Simulation summary

| Formula | System | Functional | Remark | Largest spin moment on one atom [μB] |
|---|---|---|---|---|
| majindeite (Mg2Mo3O8) | Fe substituting for Mg (4-fold site), 1 of 4 replaced | r2SCAN+rVV10 | doubtful: this method may have relaxed the cell to another structure than the given one | 3.645 |